With r2SCAN, we obtain for a (21-31)-oriented hexagonal Er3Co2Ga4 surface (P-6) a surface energy of 1.48 J/m2.

Calculations on a (103)-oriented tetragonal ErMn2Ge2 surface (I4/mmm) with r2SCAN yield a surface energy of 1.02 J/m2.

With r2SCAN, we obtain for a (010)-oriented triclinic MnFe4Ga surface (P-1) a surface energy of 1.98 J/m2.

With r2SCAN, we obtain for a (20-1)-oriented monoclinic Y2Hf2N3 surface (C2/m) a surface energy of 1.91 J/m2.

Calculations on a (11-20)-oriented rhombohedral Ag6CrF12 surface (R-3) with r2SCAN yield a surface energy of 0.33 J/m2.

With r2SCAN, we obtain for a (171)-oriented orthorhombic Zr2CuGe4 surface (Cmcm) a surface energy of 1.45 J/m2.

With r2SCAN, we obtain for a (001)-oriented tetragonal Ag2ZnSnS4 surface (I-42m) (remark: may be polar) a surface energy of 1.14 J/m2.

With r2SCAN, we obtain for a (131)-oriented orthorhombic LiLa4CuO8 surface (Cmmm) (a different cut) a surface energy of 1.15 J/m2.

With r2SCAN+rVV10, we obtain for a (001)-oriented monoclinic Ga2AlAsSe3 surface (Cm) (remark: may be polar) a surface energy of 0.68 J/m2.

With r2SCAN, we obtain for a (110)-oriented orthorhombic Cs2SiP2 surface (Ibam) a surface energy of 0.14 J/m2.

Calculations on a (01-15)-oriented rhombohedral BiInO2 surface (R-3m) with r2SCAN+rVV10 yield a surface energy of 0.93 J/m2.

With r2SCAN, we obtain for a (111)-oriented tetragonal Ta5Ga3 surface (I4/mcm) a surface energy of 2.65 J/m2.

With r2SCAN, we obtain for a (001)-oriented tetragonal MnZnGe surface (P4/nmm) a surface energy of 0.92 J/m2.

Calculations on a (02-21)-oriented rhombohedral LiGeCl3 surface (R3c) with r2SCAN+rVV10 yield a surface energy of 0.22 J/m2.

Calculations on a (001) slab of monoclinic Ba5Ru2O9(O2) (C2/c) with r2SCAN yield a surface energy of 0.71 J/m2.

With r2SCAN+rVV10, we obtain for a (011)-oriented orthorhombic HgSnBi2 surface (Pmmn) a surface energy of 0.51 J/m2.

Calculations on the (100) surface of Ti4CO5 (C2/m) with r2SCAN yield a surface energy of 0.82 J/m2.

Calculations on a (111)-oriented rock-salt PbPo surface with r2SCAN+rVV10 yield a surface energy of 0.44 J/m2.

With r2SCAN+rVV10, we obtain for a (100)-oriented monoclinic Rb2TeS4 surface (C2/m) a surface energy of 0.31 J/m2.

With r2SCAN, we obtain for a (010)-oriented triclinic Y4Al4O11 surface (P1) a surface energy of 1.59 J/m2.

Calculations on the (11-26) surface of CsMgH3 (R-3m) with r2SCAN yield a surface energy of 0.33 J/m2.

Calculations on a (101)-oriented orthorhombic ReCoBe surface (Imma) with r2SCAN yield a surface energy of 3.18 J/m2.

With r2SCAN, we obtain for a (10-17)-oriented rhombohedral Hf3ZrC2 surface (R-3m) a surface energy of 2.44 J/m2.

With r2SCAN, we obtain for a (110)-oriented cubic CrIr3 surface (Pm-3m) a surface energy of 3.04 J/m2.

With r2SCAN, we obtain for a (100)-oriented orthorhombic Y2SeS2 surface (Pnma) a surface energy of 0.57 J/m2.

Calculations on the (211) surface of TiHg (P4/mmm) with r2SCAN yield a surface energy of 1.45 J/m2.

With r2SCAN, we obtain for the (111) surface of Fe3NiSi (P213) a surface energy of 2.23 J/m2.

With r2SCAN, we obtain for a (3-2-12)-oriented rhombohedral Sr6BiAl(BO3)6 surface (R-3) a surface energy of 0.93 J/m2.

Calculations on a (113)-oriented orthorhombic NbGaGe surface (Fdd2) with r2SCAN yield a surface energy of 1.74 J/m2.

Calculations on the (113) surface of Ce3OsSi (Fmmm) with r2SCAN yield a surface energy of 1.04 J/m2.

With r2SCAN, we obtain for a (010)-oriented orthorhombic Mn3Al2B2 surface (Cmmm) (a different cut) a surface energy of 1.89 J/m2.

With r2SCAN, we obtain for a (10-13)-oriented trigonal Ti9O2N4 surface (P-3c1) a surface energy of 2.29 J/m2.